Computed values

Ni₂CoV (I4̄m2)
functional: DFT-r2SCAN
magnetization M: 0.18 μB/atom

AlPdCoSc (F4̄3m)
functional: DFT-r2SCAN
magnetization M: 0.00 μB/atom

NpCo2B6 (Immm)
functional: DFT-r2SCAN
magnetization M: 0.00 μB/atom

PuAg₄F₁₀ (I4/m)
functional: r2SCAN+U
magnetization M: 0.13 μB/atom